DFT results

r2SCAN+rVV10 predicts that KIn2Sn2Br7 (Imm2) has a field gradient Vzz (K) of -0.67 ×10²¹ V/m², a field gradient's asymmetry (K) of 0.11, a quadrupole coupling size (K) of 0.973 MHz, a highest NQR line (K) of 0.487 MHz, a field gradient Vzz (In) of -5.63 ×10²¹ V/m² and a field gradient's asymmetry (In) of 0.07.
r2SCAN meta-GGA gives K$_4$(H$_3$AsO$_4$)(HSO$_4$)$_2$(SO$_4$) (P$\bar{1}$, no. 2) a field gradient Vzz (As) of -9.37 ×10²¹ V/m², a field gradient's asymmetry (As) of 0.52, a quadrupole coupling size (As) of 70.4 MHz and a highest NQR line (As) of 36.8 MHz.